Calculated properties

* La2Fe17 (R-3m, rhombohedral): PBEsol+DMFT largest long-lived d-shell local moment in the paramagnetic state 1.408 μB, largest instantaneous d-shell magnetic moment 2.212 μB, quasiparticle mass enhancement 1/Z 2.865